DFT results

barium tantalum zirconium oxide (Ba₂TaZrO₆) (P4/mmm) (at 2.5 GPa) was studied in PBE+rVV10L, where its N(E) within ~0.2 eV of EF equals 0.191 states/eV per atom.